When neutral chromium on the aluminum site (CrAl) in zinc chromium aluminum sulfide (ZnCrAlS4) [Imma] (relative to the pure elements, supercell of 28 atoms) is calculated with GGA-PBEsol, the formation enthalpy is 1.07 eV.
We ran r²SCAN on neutral titanium on the niobium site (TiNb) in titanium niobium carbide (TiNb4C4) [I4/m] (relative to the pure elements, supercell of 36 atoms) and found that its formation enthalpy is -0.74 eV.
We ran GGA-PBEsol on a neutral nickel monovacancy (VNi) (site 2 of 3) in magnesium nickel oxide (MgNi2O4) [C2/m] (relative to the pure elements, supercell of 28 atoms) (remark: doubtful) and found that its formation enthalpy is 2.57 eV.
We ran r²SCAN on a neutral magnesium monovacancy (VMg) in Mg3Y intermetallic [Pm-3m] (32-atom supercell, Y-rich conditions) (remark: doubtful) and found that its formation enthalpy is 1.32 eV.